{"compound": "A15 tungsten", "system": "(100) surface", "method": "DFT (r2SCAN)", "remark": "on (100), with the saddle 0.72 eV below the gas", "barrier to splitting gaseous H2O in r2SCAN [eV]": 0.00}